PBEsol+SOC gives an isolated sheet of InAlO3 (lattice fixed to that of GaAlO3) (remark: doubtful) an electron affinity χ of 7.56 eV. DFT-HSE06 gives an isolated sheet of MnCdCl4 an electron affinity χ of 3.19 eV. HSE06@PBE predicts that an isolated sheet of GaS (in-plane uniaxial ε = +0.8%, ⊥ shortest lattice translation) has an electron affinity χ of 3.54 eV. r2SCAN+D3(BJ) predicts that a sheet of CaCl2 (+1.5% uniaxial strain in its plane, at right angles to a shortest lattice vector) has an electron affinity χ of 2.12 eV.